{"formula": "rhombohedral TaS₂", "sg": "R-3m", "case": "indium at the tantalum position (In_Ta), doped with 8.33% indium", "xc": "r²SCAN+D3(BJ)", "remark": "doubtful: the cells may differ in a second way, such as a distortion that only some of them made, so their differences needn't come from the stated change", "density of electronic states g(E) within roughly 0.4 eV on either side of the Fermi level [states/eV per atom]": 0.293}
{"formula": "TiNiCu2", "case": "(001) film, about 10 Å thick ({001} on the underlying tetragonal axes)", "xc": "vdW-DF-cx", "density of electronic states g(E) within roughly 0.2 eV on either side of the Fermi level [states/eV per atom]": 0.692}
{"formula": "orthorhombic BaCa₂Sn", "sg": "Cmcm", "xc": "r²SCAN+SOC", "atomic volume [Å3/atom]": 40}
{"formula": "NbW5Mo2", "sg": "C2/m", "case": "neutral Nb-on-W antisite (next to 2 Nb and 6 W), 24-atom cell, from the pure elements", "xc": "HSE06", "remark": "doubtful: it includes the strain energy of another functional's geometry", "formation enthalpy [eV]": -0.2}
{"formula": "tetragonal TaWGeSi₃", "sg": "P4mm", "case": "niobium at the tungsten position (Nb_W), substituted fraction x = 1/4", "xc": "rMS-RPBEl", "remark": "doubtful: it includes the strain energy of another functional's geometry", "substitution energy E_sub [eV]": -0.7}
{"formula": "trigonal Y₂H₂ClI₃", "sg": "P3m1", "case": "selenium at the chlorine position (Se_Cl), substituted fraction x = 1/4", "xc": "r²SCAN+D3(BJ)", "substitution energy E_sub [eV]": 3.0}
{"formula": "tetragonal NbRu₃Ge₂ (110) surface", "sg": "P4/mmm", "case": "film 10.6 angstroms in thickness", "xc": "PBEsol", "density of electronic states g(E) within roughly 0.2 eV on either side of the Fermi level [states/eV per atom]": 0.486}
{"formula": "rock-salt ScS", "sg": "Fm-3m", "case": "Ge substituting for Sc, 1 in 16", "xc": "r²SCAN+SOC", "remark": "doubtful: it includes the strain energy of another functional's geometry", "substitution energy E_sub [eV]": 4.6}